[DFT-LDA] Hf3TiSe8 [Cmmm]: energy of formation = -0.94 eV/atom
[PET-MAD-S 1.6 (machine-learned potential)] ordered PbSe0.125Te0.875 [C2/m]: energy of formation = -0.54 eV/atom